Simulation summary

## La3Pt6CuAu2 (C2/m, #12)
PET-OMat-S (machine-learned potential) results
remark: doubtful
excess enthalpy over a mechanical mixture of P4/mmm LaPt2Au and P4/mmm LaPt2Cu: 2.686 meV per atom